Computed values

| compound | symmetry | system | theory | remark | top zone-centre optical mode [cm⁻¹] |
|---|---|---|---|---|---|
| Ni2 Ru1 W1 | P4/mmm | - | HSE06 | without LO-TO splitting | 260 |
| GaAl5P6 | P-4m2 | - | PBEsol | without LO-TO splitting | 478 |
| Ga2 La3 | I4/mmm | +3% equibiaxial strain in (001), other strain components zero | PBEsol | without LO-TO splitting | 118 |
| KAg3ZrSe4 | P-43m | - | r²SCAN | without LO-TO splitting | 283 |
| Te2 Zr1 | R-3m | - | rVV10 | without LO-TO splitting | 200 |
| Ga1 Rh1 Sc1 | P-6m2 | - | HSEsol+SOC | without LO-TO splitting | 253 |
| Rb1 S2 Y1 | P6_3/mmc | - | LDA | without LO-TO splitting | 313 |
| NbRuIrCo | Pmmm | +0.8% biaxial strain in the (001) plane | MACE-MPA-0 (machine-learned potential) | without LO-TO splitting | 194 |
| Au1 Cu1 Pd1 Sn2 | P3m1 | - | PBEsol | without LO-TO splitting | 202 |
| Ge3 Se8 Te1 | R-3m | - | r²SCAN+rVV10 | without LO-TO splitting | 280 |
| HfTiSe2Te2 | P3m1 | - | rev-vdW-DF2 | without LO-TO splitting | 279 |
| Mg2Hg4Se5S | Cm | +0.75% biaxial strain in the (100) plane | PBEsol | without LO-TO splitting | 331 |
| O1-NiO2 | P-3m1 | - | vdW-DF3-opt1 | doubtful: it relaxed to a cell whose proportions differ from the given one's by over 8%; without LO-TO splitting | 651 |
| Al3 Ga5 N8 | R3m | - | r²SCAN | without LO-TO splitting | 837 |
| Cd5 Mg1 Se6 | C222 | - | PBEsol | without LO-TO splitting | 278 |
| In1 Mg1 Zn1 | F-43m | - | PBEsol | without LO-TO splitting | 207 |